{"formula": "aluminum nitride (AlN)", "sg": "P6₃mc, No. 186", "case": "ordered alloy with Ga substituting for 1 of 2 Al atoms, wurtzite structure, neutral AlGaN2 cell of symmetry P3m1, Ga fills whole (0001) planes, in tension along [0001], other stresses relaxed", "xc": "r2SCAN", "d(Ga–N) of the most stretched bond at tensile strain ε = 12.5% [angstrom]": 2.199, "d(Ga–N) of the most stretched bond at tensile strain ε = 15% [angstrom]": 2.311, "d(Ga–N) of the most stretched bond at tensile strain ε = 16.2% [angstrom]": 2.365, "d(Ga–N) of the most stretched bond at tensile strain ε = 17.5% [angstrom]": 2.446}
{"formula": "a-InGaZnO (In:Ga:Zn = 2:1:1)", "case": "In atom (bonded to 6 O at 2.13 to 2.33 Å), defect-free, quenched sample 5", "xc": "LAK on r2SCAN geometries", "remark": "such values missed their lab check, which had only other elements; a learned potential made the glass", "C_Q (e²qQ/h) of ¹¹⁵In [MHz]": -133}
{"formula": "wurtzite Zn0.67Mg0.33O with Ga on 12.5% of the cation sites and compensating vacancies on 6.25% of the cation sites", "case": "stress-free, one quasi-random Zn23Mg16Ga6O48 cell", "xc": "HSE06", "remark": "not checked against measurements", "√(C33^D/ρ) [km s⁻¹]": 6.27}
{"formula": "H loss from SiHN(C(CH₃)(NCH₃))(CH₃)* to give SiN(C(CH₃)(NCH₃))(CH₃)* + H* on the Ru/Si-terminated (110) facet of RuSi (CsCl prototype)", "xc": "harmonic transition-state theory on RPBE//rev-vdW-DF2", "log10 k_fwd (s⁻¹) at 200 °C": -9.2, "log10 k_fwd (s⁻¹) at 300 °C": -5.6, "log10 k_fwd (s⁻¹) at 400 °C": -3.0, "log10(k_rev/s⁻¹) at 300 °C, per site at unit coverages": -3.1}
{"formula": "V_O near the a-Hf₀.₅Zr₀.₅O₂/a-SiO₂ interface", "case": "5.6 Å into the amorphous Hf0.5Zr0.5O2 from interface 1, at a site bonded to 3 Zr", "xc": "HSE06", "remark": "one site in one model; not converged with the cell's size; this method missed its lab check", "effective Hubbard correlation energy U of the defect at charge 0 [eV]": 0.28, "effective Hubbard correlation energy U of the defect at charge -1 [eV]": 0.13}
{"formula": "the aqueous conversion of [Sn(NH2OH)(H2O)5]²⁺ (distorted pentagonal pyramidal, singlet, ligand bound by 1 O on N, protonated at amine N) to [Sn(NH2OH)(H2O)3]²⁺ (seesaw, singlet, ligand bound by 1 O on N, protonated at amine N)", "case": "balanced by liquid water; ligand, in any protonation state: hydroxylamine", "xc": "PBE0-D3(BJ)/SMD//B3LYP-D4 with no outer waters", "remark": "not checked against measurements", "standard ΔG at 25 °C [kJ/mol]": -8.4}
{"formula": "Cu2O(100) with 5.6 bridging OH per nm² (a model of copper's native oxide)", "case": "reaction O-H* + Ru(tmm)(CO)3 → O-Ru(CO)3(tmm·H)* (Ru(tmm)(CO)3 = tricarbonyl(trimethylenemethane)ruthenium) at a full inhibitor layer of butylphosphonic acid (bound by BuPO3H2 + OH* → PC4H10O3* + H2O; 5.6 per nm²), less one molecule per cell,, 1.43 nm² cell, gas at 10 Pa", "xc": "transition-state theory on rev-vdW-DF2//r2SCAN+rVV10", "remark": "not checked against measurements; from a constrained structure, not a true saddle; the reference layer relaxed to a lower form; with estimated vibrations", "log10 of the forward rate constant from the adsorbed state (s⁻¹) at 250 °C": -39.4}
{"formula": "a-InGaZnO (In:Ga:Zn = 4:1:1)", "case": "O atom (bonded to 1 In and 2 Ga; 3.57 Å from the defect) at an O vacancy holding one H (charge -1; as H on metal; the missing O was bonded to 3 In and 1 Ga; nearest metals In at 2.2 Å, In at 2.2 Å, Ga at 2.6 Å, In at 2.9 Å and In at 3.0 Å)", "xc": "r2SCAN", "remark": "not checked against measurements; a learned potential made the glass; metals trap two of the electrons, and in HSE06 such forms are almost never as stable as charge +1; includes a lasting rearrangement of the glass; without the cell's charged background, about 0.2 eV higher per unit of positive charge; with the core hole its sign may differ", "initial-state oxygen 1s core-electron binding energy minus its mean value in the film without defects [eV]": 0.63, "defect-induced initial-state shift in the O 1s binding energy of the same atom [eV]": 0.27}